Computed values

| compound | space group | case | functional | result |
|---|---|---|---|---|
| BSi$_{2}$As | I-42d, No. 122 | +1.5% isotropic strain within the (001) plane | r²SCAN | lowest ω$_{opt}$(Γ) (< 0 if imaginary) 159.1 cm⁻¹ |
| AlBP$_{2}$ | R3m, No. 160 | pressure: 2 GPa | PET-OMat-S+D3(BJ) (machine-learned potential) | lowest ω$_{opt}$(Γ) (< 0 if imaginary) 141.9 cm⁻¹; average lattice thermal conductivity at 300 K 74.67 W/m-K; lattice contribution to the thermal conductivity normal to the c axis at 300 K 73.87 W/m-K; c-axis phonon thermal conductivity κ$_{ph}$ at T = 300 K 76.28 W/m-K; mean κ$_{lat}$ of the monoisotopic crystal at T = 300 K 75.58 W/m-K |
| KSeO$_{4}$ | P-1, No. 2 | - | MACE-MPA-0 (machine-learned potential) | lowest ω$_{opt}$(Γ) (< 0 if imaginary) 44.29 cm⁻¹ |
| C54 titanium disilicide | Fddd, No. 70 | +2.4% uniaxial deformation along [100], cell otherwise fixed | GGA-PBEsol | lowest ω$_{opt}$(Γ) (< 0 if imaginary) 174.3 cm⁻¹ |
| ditantalum silicide (Ta$_{2}$Si) | I4/mcm, No. 140 | -2.4% isotropic strain within the (110) plane | HSE | lowest ω$_{opt}$(Γ) (< 0 if imaginary) 107.7 cm⁻¹ |
| monoclinic silver(I) carbonate | - | -0.75% isotropic strain within the (010) plane | r²SCAN | lowest ω$_{opt}$(Γ) (< 0 if imaginary) 17.95 cm⁻¹ |
| Ba2SrAs2 | P-3m1 | +1.5% biaxial strain in the (0001) plane, other dimensions held | PET-OMAD-S (machine-learned potential) | lowest ω$_{opt}$(Γ) (< 0 if imaginary) 66.18 cm⁻¹ |
| HgCd$_{4}$SeTe$_{4}$ | I-4, No. 82 | - | Stillinger-Weber (force field) | lowest ω$_{opt}$(Γ) (< 0 if imaginary) 66.13 cm⁻¹ |
| ZrHfS$_{4}$ | P2/m, No. 10 | -3% uniaxial deformation along [010], cell otherwise fixed | r2SCAN+D3(BJ) | lowest ω$_{opt}$(Γ) (< 0 if imaginary) 22.14 cm⁻¹ |
| Bi$_{2}$LiLa | P4/nmm, No. 129 | in the unit cell of LaPdBi$_{2}$ | r²SCAN | lowest ω$_{opt}$(Γ) (< 0 if imaginary) 46.57 cm⁻¹ |
| NiIn2 | Fm-3m | +2% biaxial strain in the (001) plane, other dimensions held | GGA-PBEsol | lowest ω$_{opt}$(Γ) (< 0 if imaginary) 126.6 cm⁻¹ |
| La$_{3}$CdO | Pm-3m, No. 221 | +1% [110] uniaxial strain | HSE12s | lowest ω$_{opt}$(Γ) (< 0 if imaginary) 76.08 cm⁻¹ |